Simulation summary

ZnGePAs (space group I212121, #24), B substitutional on Ge (BGe), 1 out of 8 by PBEsol → energy of substitution 0.8 eV
NaCl-type cadmium selenide, S substitutional on Se (SSe), 1 out of 27 by PBEsol → density of states N(E) averaged over approximately E_F ± 0.4 eV 0.283 states/eV per atom
GeSSe (space group P21/c, #14) by LDA (remark: doubtful: it includes the strain energy of another functional's geometry) → enthalpy of formation -0.3 eV/atom
uranium cobalt boride UCo4B (space group P6/mmm, #191) by LDA (remark: doubtful) → density of states N(E) averaged over approximately E_F ± 0.4 eV 1.294 states/eV per atom, spin polarization around the Fermi energy -23.57 %, highest spin magnetic moment among all atomic sites 0.808 μ_B
manganese aluminum oxide Mn2AlO6 (space group P-31m, #162), (10-10) facet, 16.3 Å thick by r²SCAN → specific surface energy 2.1 J/m²
MgCu2SiTeS3 (space group Pmn21, #31) by PBEsol → mean atomic volume 20 Å³/atom
Mg2MnSe3 (space group Cm), neutral Mn vacancy, 30-atom cell by HSE06 (remark: not the ground state) → theoretical max. energy gap near E_F 2.277 eV, net μ_spin per cell 18 μ_B, highest spin magnetic moment among all atomic sites 4.470 μ_B
actinium platinum iodide AcPtI, neutral Pt vacancy (VPt) in a sheet, 24 atoms per supercell, pure elements as reference by MACE-MPA-0 (machine-learned potential) → ΔE_f 1.7 eV